Simulation summary

Within TM, a (110) slab of In2PSb (t ≈ 9 Å, outermost P atoms replaced with As) is found to have an electron affinity of 3.86 eV.

monoclinic Ba3In2Pd7(100) [#12] (film 14.0 angstroms in thickness) was studied in AM05 (remark: doubtful: it includes the strain energy of another functional's geometry), where its surface energy equals 0.96 J/m2.

tetragonal GaRh2V [#139] was studied in GGA-PBEsol, where its energy of formation equals -0.57 eV/atom.

Within HISS, a sheet of TiS3 [Cmcm] (2 layers) is found to have a mean electron mass of 0.54 m_e.

tetragonal MnTiW2(100) [#129] (film 4.3 angstroms in thickness) was studied in r²SCAN (remark: doubtful), where its mean distance to the nearest neighbour equals 2.580 Å, its distance between the film's outermost nuclei equals 2.579 Å and its shortest distance between two atoms equals 2.524 Å.

Neutral molybdenum on the selenium site (3-fold site) in Chevrel phase CeMo6Se8 (30-atom simulation cell) was studied in GGA-PBEsol (remark: doubtful), where its mean outward shift of the defect site's first shell of neighbours equals -0.044 Å and its largest shift of a host atom equals 0.325 Å.

Within r²SCAN, a neutral Si vacancy (site 6 of 7) in GeSi7 [Pmn21] (32-atom cell, Si-rich) (remark: doubtful) is found to have a defect formation energy of 3.75 eV.

A gadolinium substitutional on niobium in trigonal Mg3Nb6O11 [#164] (substituted fraction x = 1/12) was studied in GGA-PBEsol, where its calculated gap between filled and empty levels equals 0.000 eV.

Within PBEsol+DMFT, hexagonal CoP2W(11-20) [#194] (film 6.5 angstroms in thickness) is found to have a largest lasting moment of a d shell in the paramagnet of 0.138 μB, a largest instantaneous moment of a d shell of 1.364 μB and a mass enhancement of the quasiparticles of 1.125.

Neutral germanium on the tellurium site (next to 3 Ag and 3 Sb) in rhombohedral Ag4GeSb3Te8 [#166] (32-atom simulation cell) was studied in HSE, where its density of states within about 0.4 eV of the Fermi level equals 0.288 states/eV per atom.

Within r2SCAN+SOC, the (100) surface of SrRuRhP2 [I-4m2] (3.9 Å film) is found to have a work function of 4.47 eV.

Within HSE, trigonal CGaHfTa(11-20) [#164] (film 7.9 angstroms in thickness) is found to have a work function of 3.40 eV.

Within r2SCAN+D3(BJ), cubic CMg2OSc6 [#225] is found to have a density of states within about 0.4 eV of the Fermi level of 0.789 states/eV per atom.

Within GGA-PBEsol, 3R-calcium digermanide is found to have a density of states within about 0.2 eV of the Fermi level of 0.199 states/eV per atom and a mean Fermi velocity of 4.562 10⁵ m/s.

tetragonal AuGa2Se4 [#111] was studied in r2SCAN+rVV10, where its density of states within about 0.4 eV of the Fermi level equals 0.431 states/eV per atom.

ScZrNi4Al2 [P-6m2] was studied in GGA-PBEsol, where its bulk modulus equals 145 GPa.